First-principles data

* Co₈Lu₃Yb (P4̄m2, no. 115): MACE-MPA-0 (machine-learned potential) transverse wave speed c_T in a polycrystalline solid 1.831 km/s, elastic Debye temperature θ_D 249.8 K
* AlAg (Amm2, no. 38): SevenNet-l3i5 (machine-learned potential) enthalpy of formation -0.03 eV per atom
* ordered PtGe₀.₅Si₀.₅ (Fm3̄m, no. 225): MACE-MPA-0 (machine-learned potential) atomic volume 15.4 Å3/atom
* ZrYB₄ (P6/mmm, no. 191), m/n superlattice, m = 1, n = 1: DFT (PBEsol) enthalpy of formation -0.87 eV per atom
* PbGe₅ (P3m1, no. 156): PET-OMat-S (machine-learned potential) C44 25.75 GPa, VRH Poisson's ratio 0.255, speed of sound (longitudinal, polycrystalline) 3.773 km/s, transverse wave speed c_T in a polycrystalline solid 2.164 km/s, elastic Debye temperature θ_D 238.4 K
* TlKS (P3m1, no. 156): hybrid DFT (HSE06) calculated E_g (direct) 2.307 eV
* NbPt (P4/nmm), on the lattice of WPt: DFT (LDA) density of states within about 0.2 eV of the Fermi energy 0.581 states/eV per atom, average Fermi velocity 5.272 10⁵ m/s
* Sc2InAlN4 (R3m): optB88-vdW electron band mass 0.46 m_e
* AuPt₃ (Cmmm, no. 65): r2SCAN+SOC (remark: doubtful) average Fermi velocity 3.759 10⁵ m/s
* Cu₇Rh (Fm3̄m, no. 225): PET-OMat-S (machine-learned potential) K_0 155 GPa
* Sr2CuZn (Amm2), on the lattice of Sr2IrZn: SCAN density of states within about 0.2 eV of the Fermi energy 0.622 states/eV per atom, average Fermi velocity 4.475 10⁵ m/s
* In₂MnS₂Se₂ (P1, no. 1), at the lattice parameters of MnGa₂S₂Se₂: r2SCAN+rVV10 maximum local spin moment 4.227 μB